{"formula": "AgCd2InSe4", "sg": "I-42m, tetragonal", "xc": "r2SCAN+rVV10", "incompressibility [GPa]": 54}
{"formula": "TiTa2Mo", "sg": "F-43m, cubic", "xc": "DFT (r2SCAN)", "ΔEf [eV/atom]": 0.0}